r2SCAN gives rhombohedral germanium telluride (R3m, #160) (polar rhombohedral structure, in compression along [0001], other stresses relaxed) (remark: past the first instability in r2SCAN) an interatomic distance of the most elongated Ge-Te neighbor pair at 20% strain in compression of 2.957 angstrom, an interatomic distance of the most elongated Ge-Te neighbor pair at 22% strain in compression of 2.958 angstrom, an interatomic distance of the most elongated Ge-Te neighbor pair at 24% strain in compression of 2.963 angstrom, an interatomic distance of the most elongated Ge-Te neighbor pair at 26% strain in compression of 2.966 angstrom, an interatomic distance of the most elongated Ge-Te neighbor pair at 28% strain in compression of 2.968 angstrom and an interatomic distance of the most elongated Ge-Te neighbor pair at 30% strain in compression of 2.974 angstrom.